DFT results

Q: What does DFT (LDA) give for a neutral vacancy on the Si sublattice (VSi) in Hg4 Se6 Si1 [Cc] (44-atom cell, from the pure elements) (remark: doubtful: it includes the strain energy of another functional's geometry)?
A: The defect formation energy is 2.9 eV.

Task: estimate the HISS result for the (110) surface of Br1 F3 Pd1 Rb2 [Amm2] (3.6 Å film) (remark: doubtful: the cells may differ in a second way, such as a distortion that only some of them made, so their differences needn't come from the stated change).
Answer: calculated minimum direct energy gap 5.038 eV